{"compound": "orthorhombic Fe₅Pt₄Ni₇", "space_group": "Pmmm, no. 47", "method": "PBEsol", "density of states within about 0.4 eV of the Fermi level [states/eV per atom]": 0.903, "spin polarisation near the Fermi level [%]": -46.08, "shear modulus (Hill average) [GPa]": 109.0, "Young's modulus (Hill average) [GPa]": 282.5, "largest spin moment on one atom [μB]": 3.016, "Poisson's ratio (Hill average)": 0.296}
{"compound": "triclinic Sc₂Co₂Si", "space_group": "P1̄, no. 2", "method": "PBEsol", "density of states within about 0.4 eV of the Fermi level [states/eV per atom]": 0.837}
{"compound": "orthorhombic CuFeCoGe₂", "space_group": "Pmma, no. 51", "method": "PBEsol", "density of states within about 0.4 eV of the Fermi level [states/eV per atom]": 0.662, "shear modulus (Hill average) [GPa]": 97.64, "Young's modulus (Hill average) [GPa]": 250.2, "Poisson's ratio (Hill average)": 0.281}
{"compound": "monoclinic Nb₅SiAs₂", "space_group": "C2/c, no. 15", "system": "neutral missing Si atom, supercell size: 32 atoms", "method": "HSE06", "density of states within about 0.4 eV of the Fermi level [states/eV per atom]": 0.400}
{"compound": "tetragonal K₃ZnF₆", "space_group": "I4/m, no. 87", "system": "neutral Li interstitial defect, supercell size: 30 atoms", "method": "r²SCAN", "density of states within about 0.4 eV of the Fermi level [states/eV per atom]": 0.520}
{"compound": "rhombohedral MgPt₂Zn₂Ga₂", "space_group": "R3̄m, no. 166", "system": "neutral H interstitial defect, supercell size: 28 atoms", "method": "optB88-vdW", "density of states within about 0.4 eV of the Fermi level [states/eV per atom]": 0.279}
{"compound": "rhombohedral Mg₅Y", "space_group": "R32, no. 155", "system": "neutral missing Y atom, supercell size: 24 atoms", "method": "optB88-vdW", "density of states within about 0.4 eV of the Fermi level [states/eV per atom]": 0.631}
{"compound": "monoclinic La₃Co₂Ni₄", "space_group": "C2/m, no. 12", "system": "Y on the La site (site 2 of 2), on 1 of 9 sublattice sites", "method": "HSE06", "density of states within about 0.4 eV of the Fermi level [states/eV per atom]": 0.466}
{"compound": "TiAl3", "space_group": "I4/mmm", "system": "Fe substituting for Al (site 2 of 5), 8.33% Fe", "method": "TM", "density of states within about 0.4 eV of the Fermi level [states/eV per atom]": 0.486, "spin polarisation near the Fermi level [%]": -4.07, "net spin moment of the cell [μB]": 1.836, "largest spin moment on one atom [μB]": 2.090}
{"compound": "tetragonal Hf₃Fe₂Cu", "space_group": "P4/mmm, no. 123", "system": "Ni on the Fe site, on 1 of 8 sublattice sites", "method": "PBEsol", "density of states within about 0.4 eV of the Fermi level [states/eV per atom]": 0.756, "spin polarisation near the Fermi level [%]": 3.16}
{"compound": "Sc5Ga2Te", "space_group": "Fmmm", "system": "neutral Ga vacancy, 32-atom cell", "method": "PBEsol", "density of states within about 0.4 eV of the Fermi level [states/eV per atom]": 1.205}
{"compound": "BaMgAgGe2", "space_group": "I-4m2", "system": "Zn substituting for Ge, 1 in 18", "method": "PBEsol", "density of states within about 0.4 eV of the Fermi level [states/eV per atom]": 0.289}
{"compound": "cubic CsEuF₃", "space_group": "Pm3̄m, no. 221", "system": "Ca on the Eu site, on 1 of 8 sublattice sites", "method": "PBEsol", "density of states within about 0.4 eV of the Fermi level [states/eV per atom]": 1.370, "spin polarisation near the Fermi level [%]": 97.86, "net spin moment of the cell [μB]": 48.78, "largest spin moment on one atom [μB]": 6.730}
{"compound": "HfVCo4", "space_group": "F-43m", "system": "Sc substituting for Hf, 1 in 4", "method": "r²SCAN", "density of states within about 0.4 eV of the Fermi level [states/eV per atom]": 1.021, "spin polarisation near the Fermi level [%]": -25.17, "largest spin moment on one atom [μB]": 1.669}
{"compound": "trigonal MnFe₃Se₄F₄", "space_group": "P3m1, no. 156", "method": "TM", "density of states within about 0.4 eV of the Fermi level [states/eV per atom]": 0.741, "spin polarisation near the Fermi level [%]": -18.26, "largest spin moment on one atom [μB]": 3.711}
{"compound": "orthorhombic ordered BaLaSb₀.₂₅As₀.₇₅", "space_group": "Amm2, no. 38", "method": "r2SCAN+SOC", "density of states within about 0.4 eV of the Fermi level [states/eV per atom]": 0.893, "energy of mixing from BaLaSb and BaLaAs in the I4/mmm structure [meV/atom]": 7.363}